Computed values

Crystal; Space group; Case; Method; Remark; Result
AlAs; F-43m; relaxed shear on the (111) plane in the [11-2] direction at a fixed hydrostatic pressure of −2 GPa, stress and strain measured from equilibrium at that pressure; GGA-PBEsol; -; "shear force per unit deformed area at 21% shear strain 4.42 GPa; shear force per unit deformed area at 24.5% shear strain 4.77 GPa; shear force per unit deformed area at 28% shear strain 5.03 GPa; shear force per unit deformed area at 31.5% shear strain 5.15 GPa; shear force per unit deformed area at 35% shear strain 5.19 GPa; shear force per unit deformed area at 38.5% shear strain 5.11 GPa"
Ge; Fd-3m; ordered alloy with Se on 1 of 16 Ge sites, electrically neutral F-43m cell of Ge15Se, shear loading along [11-2] on (111), fully relaxed apart from the imposed shear; r²SCAN; past the peak, where the crystal may have given way; shear force per unit deformed area at 36.8% shear strain 4.01 GPa
SnO2; P4_2/mnm; rutile-type, [010] shear of (001) planes, otherwise stress-free; r²SCAN; -; "shear force per unit deformed area at 1.4% shear strain 1.38 GPa; shear force per unit deformed area at 3.5% shear strain 3.47 GPa; shear force per unit deformed area at 7% shear strain 6.87 GPa; shear force per unit deformed area at 10.5% shear strain 10.1 GPa; shear force per unit deformed area at 14% shear strain 13.1 GPa; shear force per unit deformed area at 17.5% shear strain 15.8 GPa"